compound	symmetry	experiment	method	result
MgHg3S4	C2/m	-	hybrid DFT (HSE06)	ρ 7.183 g/cm^3; nearest-neighbor distance averaged over all atoms 2.483 angstrom; lattice constant a 13.31 angstrom; cell parameter along the b axis 3.911 angstrom; c-axis lattice parameter 6.788 angstrom; conventional unit cell angle β 99.38 deg
IrHgSe4	No. 10	-	DFT-PBEsol	ρ 8.952 g/cm^3; nearest-neighbor distance averaged over all atoms 2.494 angstrom; lattice constant a 4.760 angstrom; cell parameter along the b axis 3.797 angstrom; c-axis lattice parameter 7.308 angstrom; conventional unit cell angle β 95.47 deg
niobium(IV) sulfide	No. 205	NbS2 (rhombohedral, R3m): density 4.4 g/cm³ (298 K)	r2SCAN+D3(BJ)	ρ 4.692 g/cm^3; nearest-neighbor distance averaged over all atoms 2.482 angstrom; lattice constant a 6.058 angstrom; shortest distance between niobium and a neighbouring atom 2.482 angstrom
Ta	Im-3m	density 16.6 g/cm³ (bulk), a = 3.303 Å (body-centered cubic, 293 K)	DFT (r2SCAN)	ρ 16.65 g/cm^3; nearest-neighbor distance averaged over all atoms 2.862 angstrom; lattice constant a 3.305 angstrom; shortest distance between tantalum and a neighbouring atom 2.862 angstrom
TaCoIrAl5	Pmm2	-	DFT (r2SCAN)	ρ 8.260 g/cm^3; nearest-neighbor distance averaged over all atoms 2.595 angstrom; lattice constant a 3.625 angstrom; cell parameter along the b axis 3.828 angstrom; c-axis lattice parameter 8.213 angstrom; average distance from the Ir site to its 12 nearest neighbors 2.719 angstrom
MgZnO2	No. 59	-	DFT (r2SCAN)	ρ 5.310 g/cm^3; nearest-neighbor distance averaged over all atoms 2.100 angstrom; lattice constant a 3.003 angstrom; cell parameter along the b axis 4.232 angstrom; c-axis lattice parameter 5.988 angstrom; average distance from the Zn site to its 6 nearest neighbors 2.136 angstrom
Nb3MoSi2	No. 42	-	DFT (r2SCAN)	ρ 7.551 g/cm^3; nearest-neighbor distance averaged over all atoms 2.591 angstrom; lattice constant a 5.084 angstrom; cell parameter along the b axis 8.592 angstrom; c-axis lattice parameter 8.677 angstrom; average distance from the Nb site to its 15 nearest neighbors 3.003 angstrom
Li2PtBr6	Fm-3m	-	hybrid DFT (HSE06)	ρ 4.355 g/cm^3; nearest-neighbor distance averaged over all atoms 2.708 angstrom; lattice constant a 10.16 angstrom; mean first-shell distance ⟨R⟩ for the Br site 2.455 angstrom